Computed values

formula, symmetry, case, method, remark, result
Pd5AgP, P4/mmm, -, r2SCAN + Boltzmann transport with electron-phonon scattering, this method missed its lab check, "electron-phonon resistivity at 295 K along [100] 8.88 μΩ cm; c-axis phonon-limited resistivity at 295 K 10.7 μΩ cm; resistivity due to phonon scattering at T = 295 K (1/σ_avg, with σ averaged over directions) 9.41 μΩ cm; carrier mean free path of the electrons at 295 K, as the ρλ product over the electron-phonon resistivity 13.8 nm"
θ-TaN, P-6m2, -, RPBE + Boltzmann transport, the same calculation in r2SCAN missed its lab check, "electron-phonon resistivity at 295 K along [100] 28.5 μΩ cm; c-axis phonon-limited resistivity at 295 K 43.2 μΩ cm; average electrical resistivity over crystal directions at 295 K, phonon scattering only 32.1 μΩ cm"
NiCuSb2, P-3m1, -, RPBE + Boltzmann transport, the same calculation in r2SCAN missed its lab check, "electron-phonon resistivity at 295 K along [100] 9.23 μΩ cm; c-axis phonon-limited resistivity at 295 K 16.8 μΩ cm; average electrical resistivity over crystal directions at 295 K, phonon scattering only 10.9 μΩ cm"
CrB-type TaB, -, -, r2SCAN with spin–orbit coupling + Boltzmann transport, the same calculation in r2SCAN missed its lab check, "electron-phonon resistivity at 295 K along [100] 14.3 μΩ cm; electrical resistivity due to phonon scattering at 295 K, current along b 9.67 μΩ cm; c-axis phonon-limited resistivity at 295 K 9.69 μΩ cm; average electrical resistivity over crystal directions at 295 K, phonon scattering only 10.8 μΩ cm"
L12 Pt3In, Pm-3m, -, PBEsol + Boltzmann transport with electron-phonon scattering, the same calculation in r2SCAN missed its lab check, "intrinsic (phonon-limited) resistivity ρ at 295 K 19.9 μΩ cm; carrier mean free path of the electrons at 295 K, as the ρλ product over the electron-phonon resistivity 4.78 nm"
ZrP, Fm-3m, -, RPBE + Boltzmann transport, the same calculation in r2SCAN missed its lab check; the mean free path is too short for Boltzmann transport to be reliable, intrinsic (phonon-limited) resistivity ρ at 295 K 29.4 μΩ cm; intrinsic (phonon-limited) resistivity ρ at 373 K 37.5 μΩ cm; intrinsic (phonon-limited) resistivity ρ at 673 K 66.3 μΩ cm
D022-TiGa3, -, -, r2SCAN + Boltzmann transport, this method missed its lab check, "electron-phonon resistivity at 295 K along [100] 11.4 μΩ cm; c-axis phonon-limited resistivity at 295 K 12.7 μΩ cm; average electrical resistivity over crystal directions at 295 K, phonon scattering only 11.8 μΩ cm"
A15 V3Co, -, -, r2SCAN + Boltzmann transport with electron-phonon scattering, this method missed its lab check, "intrinsic (phonon-limited) resistivity ρ at 295 K 21.9 μΩ cm; carrier mean free path of the electrons at 295 K, as the ρλ product over the electron-phonon resistivity 6.35 nm"
Zr2Ag, I4/mmm, -, r2SCAN + Boltzmann transport with electron-phonon scattering, this method missed its lab check, "electron-phonon resistivity at 295 K along [100] 27.9 μΩ cm; c-axis phonon-limited resistivity at 295 K 21.5 μΩ cm; resistivity due to phonon scattering at T = 295 K (1/σ_avg, with σ averaged over directions) 25.4 μΩ cm; carrier mean free path of the electrons at 295 K, as the ρλ product over the electron-phonon resistivity 6.65 nm"
B19 WIr, -, axes b < a < c, PBEsol + Boltzmann transport with electron-phonon scattering, the same calculation in r2SCAN missed its lab check, "electron-phonon resistivity at 295 K along [100] 9.94 μΩ cm; electrical resistivity due to phonon scattering at 295 K, current along b 9.89 μΩ cm; c-axis phonon-limited resistivity at 295 K 10.4 μΩ cm; resistivity due to phonon scattering at T = 295 K (1/σ_avg, with σ averaged over directions) 10.1 μΩ cm; carrier mean free path of the electrons at 295 K, as the ρλ product over the electron-phonon resistivity 7.47 nm"
Hf2Si, I4/mcm, -, RPBE + Boltzmann transport, the same calculation in r2SCAN missed its lab check, "electron-phonon resistivity at 295 K along [100] 38.8 μΩ cm; c-axis phonon-limited resistivity at 295 K 14.7 μΩ cm; average electrical resistivity over crystal directions at 295 K, phonon scattering only 25.1 μΩ cm"
CrB-type SrGe, -, axes c < a < b, r2SCAN + Boltzmann transport with electron-phonon scattering, this method missed its lab check, "electron-phonon resistivity at 295 K along [100] 36.1 μΩ cm; electrical resistivity due to phonon scattering at 295 K, current along b 103 μΩ cm; c-axis phonon-limited resistivity at 295 K 22.1 μΩ cm; resistivity due to phonon scattering at T = 295 K (1/σ_avg, with σ averaged over directions) 36.3 μΩ cm; carrier mean free path of the electrons at 295 K, as the ρλ product over the electron-phonon resistivity 10.9 nm"
LiRuGa2, Fm-3m, -, r2SCAN with spin–orbit coupling + Boltzmann transport, the same calculation in r2SCAN missed its lab check, intrinsic (phonon-limited) resistivity ρ at 295 K 23.8 μΩ cm; intrinsic (phonon-limited) resistivity ρ at 373 K 30.3 μΩ cm; intrinsic (phonon-limited) resistivity ρ at 673 K 54.9 μΩ cm
HgIn, R-3m, -, RPBE + Boltzmann transport with electron-phonon scattering, the same calculation in r2SCAN missed its lab check; this method's cell differs greatly from the main one's, "electron-phonon resistivity at 295 K along [100] 40.7 μΩ cm; c-axis phonon-limited resistivity at 295 K 35.8 μΩ cm; resistivity due to phonon scattering at T = 295 K (1/σ_avg, with σ averaged over directions) 38.9 μΩ cm; carrier mean free path of the electrons at 295 K, as the ρλ product over the electron-phonon resistivity 2.53 nm"
Li2MgTl, Fm-3m, -, r2SCAN + Boltzmann transport with electron-phonon scattering, this method missed its lab check, "intrinsic (phonon-limited) resistivity ρ at 295 K 10.9 μΩ cm; carrier mean free path of the electrons at 295 K, as the ρλ product over the electron-phonon resistivity 10.6 nm"
delta′-Al3Li, -, -, PBEsol + Boltzmann transport with electron-phonon scattering, the same calculation in r2SCAN missed its lab check, "intrinsic (phonon-limited) resistivity ρ at 295 K 4.67 μΩ cm; carrier mean free path of the electrons at 295 K, as the ρλ product over the electron-phonon resistivity 17.1 nm"